Computed values

gaseous Ta(O)H2⁻, singlet, anion of: dihydridooxotantalum | ωB97X-D3(BJ) (remark: a ground state's spin is unsure) | charge on the Ta atom from Hirshfeld population analysis (HPA) -0.03 e | charge on the O atom from Hirshfeld population analysis (HPA) -0.50 e | partial charge per H atom (Hirshfeld) -0.24 e
gaseous TaCl4(SMe)⁺, doublet, cation of: tetrachloro(methanethiolato)tantalum | ωB97X-D3(BJ) | charge on the Ta atom from Hirshfeld population analysis (HPA) 0.64 e | minimum Hirshfeld charge on a single Cl atom 0.00 e | max. Hirshfeld charge on one Cl atom 0.01 e | Hirshfeld charge on the methanethiolato ligand 0.36 e | Hirshfeld spin on Ta 0.01 | lowest Hirshfeld atomic spin density among the Cl atoms 0.01
gaseous TaCl2(NH2)⁻, doublet, anion of: amidodichlorotantalum | ωB97X-D3(BJ) (remark: a ground state's spin is unsure) | charge on the Ta atom from Hirshfeld population analysis (HPA) -0.08 e | partial charge per Cl atom (Hirshfeld) -0.33 e | Hirshfeld partial charge on the amido ligand -0.26 e | Hirshfeld spin on Ta 0.90 | Hirshfeld spin on each Cl 0.02 | Hirshfeld N_α − N_β for the amido ligand 0.06
gaseous TaF4(NHMe)⁺, doublet, cation of: tetrafluoro(methylamido)tantalum | ωB97X-D3(BJ) | charge on the Ta atom from Hirshfeld population analysis (HPA) 1.15 e | partial charge per F atom (Hirshfeld) -0.14 e | Hirshfeld charge on the methylamido ligand 0.41 e | Hirshfeld spin on Ta 0.03 | Hirshfeld spin on each F 0.00 | Hirshfeld spin population on the methylamido ligand 0.94
gaseous TaF5(PMe3)⁻, doublet, anion of: pentafluoro(trimethylphosphine)tantalum | ωB97X-D3(BJ) | charge on the Ta atom from Hirshfeld population analysis (HPA) 0.50 e | minimum Hirshfeld charge on a single F atom -0.36 e | max. Hirshfeld charge on one F atom -0.28 e | Hirshfeld charge on the trimethylphosphine ligand 0.12 e | Hirshfeld spin on Ta 0.69 | lowest Hirshfeld atomic spin density among the F atoms 0.01
gaseous Ta(NEtMe)2, name: bis(ethylmethylamido)tantalum | ωB97X-D3(BJ) | charge on the Ta atom from Hirshfeld population analysis (HPA) 0.16 e | Hirshfeld charge on each ethylmethylamido ligand -0.08 e | Hirshfeld spin on Ta 0.96 | Hirshfeld spin population on each ethylmethylamido ligand 0.02
gaseous TaS2⁻, singlet, anion of: tantalum disulfide | ωB97X-D3(BJ) | charge on the Ta atom from Hirshfeld population analysis (HPA) 0.03 e | partial charge per S atom (Hirshfeld) -0.52 e
gaseous Ta(iPr)F4⁻, doublet, anion of: tetrafluoro(isopropyl)tantalum | ωB97X-D3(BJ) | charge on the Ta atom from Hirshfeld population analysis (HPA) 0.58 e | Hirshfeld charge of the iPr ligand -0.32 e | minimum Hirshfeld charge on a single F atom -0.32 e | max. Hirshfeld charge on one F atom -0.31 e | Hirshfeld spin on Ta 0.81 | Hirshfeld spin population on the isopropyl ligand 0.07
gaseous TaF4(OtBu)⁻, doublet, anion of: (tert-butoxo)tetrafluorotantalum | ωB97X-D3(BJ) | charge on the Ta atom from Hirshfeld population analysis (HPA) 0.62 e | minimum Hirshfeld charge on a single F atom -0.32 e | max. Hirshfeld charge on one F atom -0.31 e | net charge on the t-BuO group from Hirshfeld population analysis -0.36 e | Hirshfeld spin on Ta 0.82 | lowest Hirshfeld atomic spin density among the F atoms 0.01
gaseous TaCl4(StBu)⁻, doublet, anion of: (tert-butanethiolato)tetrachlorotantalum | ωB97X-D3(BJ) | charge on the Ta atom from Hirshfeld population analysis (HPA) 0.40 e | minimum Hirshfeld charge on a single Cl atom -0.33 e | max. Hirshfeld charge on one Cl atom -0.25 e | Hirshfeld charge on the tert-butanethiolato ligand -0.28 e | Hirshfeld spin on Ta 0.74 | lowest Hirshfeld atomic spin density among the Cl atoms 0.01
gaseous TaF5(NH3)⁻, doublet, anion of: amminepentafluorotantalum | ωB97X-D3(BJ) | charge on the Ta atom from Hirshfeld population analysis (HPA) 0.51 e | minimum Hirshfeld charge on a single F atom -0.38 e | max. Hirshfeld charge on one F atom -0.31 e | partial charge carried by the NH₃ ligand in the Hirshfeld scheme 0.21 e | Hirshfeld spin on Ta 0.79 | lowest Hirshfeld atomic spin density among the F atoms 0.00
gaseous TaCl5(thf), name: pentachloro(tetrahydrofuran)tantalum | ωB97X-D3(BJ) | charge on the Ta atom from Hirshfeld population analysis (HPA) 0.57 e | minimum Hirshfeld charge on a single Cl atom -0.18 e | max. Hirshfeld charge on one Cl atom -0.11 e | Hirshfeld charge on the tetrahydrofuran ligand 0.26 e
gaseous Ta(NH2)5⁺, doublet, cation of: pentaamidotantalum | ωB97X-D3(BJ) | charge on the Ta atom from Hirshfeld population analysis (HPA) 0.82 e | lowest Hirshfeld charge on a single amido ligand -0.05 e | highest net Hirshfeld charge of any amide (NH2) ligand 0.26 e | Hirshfeld spin on Ta -0.01 | minimum Hirshfeld-partitioned net spin population of an NH₂ ligand 0.00 | highest amido-group spin population (Hirshfeld) 0.88
gaseous TaCl4I⁻, doublet, anion of: tetrachloroiodotantalum | ωB97X-D3(BJ) | charge on the Ta atom from Hirshfeld population analysis (HPA) 0.39 e | minimum Hirshfeld charge on a single Cl atom -0.33 e | max. Hirshfeld charge on one Cl atom -0.21 e | charge on the I atom from Hirshfeld population analysis (HPA) -0.36 e | Hirshfeld spin on Ta 0.78 | lowest Hirshfeld atomic spin density among the Cl atoms 0.00
gaseous TaCl2Br⁺, doublet, cation of: bromodichlorotantalum | ωB97X-D3(BJ) | charge on the Ta atom from Hirshfeld population analysis (HPA) 0.78 e | partial charge per Cl atom (Hirshfeld) 0.05 e | charge on the Br atom from Hirshfeld population analysis (HPA) 0.12 e | Hirshfeld spin on Ta 0.99 | Hirshfeld spin on each Cl 0.00 | Hirshfeld spin on Br 0.00
gaseous TaF4(NCO)⁺, doublet, cation of: tetrafluoro(isocyanato)tantalum | ωB97X-D3(BJ) | charge on the Ta atom from Hirshfeld population analysis (HPA) 1.19 e | minimum Hirshfeld charge on a single F atom -0.13 e | max. Hirshfeld charge on one F atom -0.12 e | Hirshfeld charge on the isocyanato ligand 0.34 e | Hirshfeld spin on Ta 0.01 | lowest Hirshfeld atomic spin density among the F atoms 0.00
gaseous TaF2(OH)⁺, doublet, cation of: difluoro(hydroxo)tantalum | ωB97X-D3(BJ) | charge on the Ta atom from Hirshfeld population analysis (HPA) 1.23 e | partial charge per F atom (Hirshfeld) -0.13 e | hydroxo ligand Hirshfeld charge q(OH) 0.03 e | Hirshfeld spin on Ta 0.98 | Hirshfeld spin on each F 0.01 | Hirshfeld spin population on the hydroxo ligand 0.01
gaseous TaF5⁻, doublet, anion of: tantalum pentafluoride | ωB97X-D3(BJ) | charge on the Ta atom from Hirshfeld population analysis (HPA) 0.60 e | partial charge per F atom (Hirshfeld) -0.33 e | Hirshfeld spin on Ta 0.84 | Hirshfeld spin on each F 0.04
gaseous TaI2⁺, triplet, cation of: tantalum diiodide | ωB97X-D3(BJ) | charge on the Ta atom from Hirshfeld population analysis (HPA) 0.67 e | partial charge per I atom (Hirshfeld) 0.17 e | Hirshfeld spin on Ta 1.94 | Hirshfeld spin on each I 0.03
gaseous TaO(OH)⁻, doublet, anion of: hydroxooxotantalum | ωB97X-D3(BJ) | charge on the Ta atom from Hirshfeld population analysis (HPA) -0.19 e | Hirshfeld net atomic charge of the lone O substituent at the central Ta -0.53 e | hydroxo ligand Hirshfeld charge q(OH) -0.28 e | Hirshfeld spin on Ta 0.99 | Hirshfeld spin population on the terminal O atom bonded to the central Ta -0.01 | Hirshfeld spin population on the hydroxo ligand 0.01
gaseous Ta(NtBu)Br2⁺, singlet, cation of: dibromo(tert-butylimido)tantalum | ωB97X-D3(BJ) | charge on the Ta atom from Hirshfeld population analysis (HPA) 0.90 e | Hirshfeld charge of the tert-butylimido group 0.04 e | partial charge per Br atom (Hirshfeld) 0.03 e
gaseous TaMe2, name: dimethyltantalum | ωB97X-D3(BJ) | charge on the Ta atom from Hirshfeld population analysis (HPA) 0.32 e | Hirshfeld charge on each CH3 ligand -0.16 e | Hirshfeld spin on Ta 0.97 | Hirshfeld spin population on each methyl ligand 0.02
gaseous Ta(NtBu)(OH)⁻, doublet, anion of: (tert-butylimido)(hydroxo)tantalum | ωB97X-D3(BJ) | charge on the Ta atom from Hirshfeld population analysis (HPA) -0.09 e | Hirshfeld charge of the tert-butylimido group -0.60 e | hydroxo ligand Hirshfeld charge q(OH) -0.30 e | Hirshfeld spin on Ta 1.01 | tert-butylimido Hirshfeld spin population -0.02 | Hirshfeld spin population on the hydroxo ligand 0.01
gaseous Ta(OMe)4⁺, singlet, cation of: tetramethoxotantalum | ωB97X-D3(BJ) | charge on the Ta atom from Hirshfeld population analysis (HPA) 1.03 e | Hirshfeld charge summed over the atoms of a single methoxo ligand -0.01 e
gaseous Ta(O)H⁻, doublet, anion of: hydridooxotantalum | ωB97X-D3(BJ) | charge on the Ta atom from Hirshfeld population analysis (HPA) -0.27 e | charge on the O atom from Hirshfeld population analysis (HPA) -0.50 e | charge on the H atom from Hirshfeld population analysis (HPA) -0.23 e | Hirshfeld spin on Ta 1.00 | Hirshfeld spin on O -0.02 | Hirshfeld spin on H 0.01
gaseous TaOI⁺, doublet, cation of: iodooxotantalum | ωB97X-D3(BJ) | charge on the Ta atom from Hirshfeld population analysis (HPA) 1.06 e | charge on the O atom from Hirshfeld population analysis (HPA) -0.26 e | charge on the I atom from Hirshfeld population analysis (HPA) 0.20 e | Hirshfeld spin on Ta 1.02 | Hirshfeld spin on O -0.02 | Hirshfeld spin on I -0.01
gaseous TaF(NH2), name: amidofluorotantalum | ωB97X-D3(BJ) (remark: a ground state's spin is unsure) | charge on the Ta atom from Hirshfeld population analysis (HPA) 0.34 e | charge on the F atom from Hirshfeld population analysis (HPA) -0.25 e | Hirshfeld partial charge on the amido ligand -0.10 e | Hirshfeld spin on Ta 0.99 | Hirshfeld spin on F 0.01 | Hirshfeld N_α − N_β for the amido ligand 0.01
gaseous Ta(NtBu)F3⁻, doublet, anion of: (tert-butylimido)trifluorotantalum | ωB97X-D3(BJ) | charge on the Ta atom from Hirshfeld population analysis (HPA) 0.51 e | Hirshfeld charge of the tert-butylimido group -0.51 e | minimum Hirshfeld charge on a single F atom -0.35 e | max. Hirshfeld charge on one F atom -0.32 e | Hirshfeld spin on Ta 0.87 | tert-butylimido Hirshfeld spin population 0.04
gaseous Ta(SH)2⁺, singlet, rearranged, cation of: bis(sulfanyl)tantalum | ωB97X-D3(BJ) | charge on the Ta atom from Hirshfeld population analysis (HPA) 0.88 e
gaseous Ta(NtBu)H2, name: (tert-butylimido)dihydridotantalum | ωB97X-D3(BJ) | charge on the Ta atom from Hirshfeld population analysis (HPA) 0.54 e | Hirshfeld charge of the tert-butylimido group -0.21 e | q_Hirshfeld of each terminal H on the central Ta -0.16 e | Hirshfeld spin on Ta 1.00 | tert-butylimido Hirshfeld spin population -0.02 | Hirshfeld spin population of each monatomic H ligand on the central Ta 0.01
gaseous TaHF⁻, triplet, anion of: fluorohydridotantalum | ωB97X-D3(BJ) | charge on the Ta atom from Hirshfeld population analysis (HPA) -0.42 e | charge on the H atom from Hirshfeld population analysis (HPA) -0.26 e | charge on the F atom from Hirshfeld population analysis (HPA) -0.32 e | Hirshfeld spin on Ta 1.99 | Hirshfeld spin on H 0.01 | Hirshfeld spin on F 0.01
gaseous Ta(vinyl)F4, name: tetrafluoro(vinyl)tantalum | ωB97X-D3(BJ) | charge on the Ta atom from Hirshfeld population analysis (HPA) 0.94 e | Hirshfeld charge on the vinyl group -0.08 e | minimum Hirshfeld charge on a single F atom -0.22 e | max. Hirshfeld charge on one F atom -0.21 e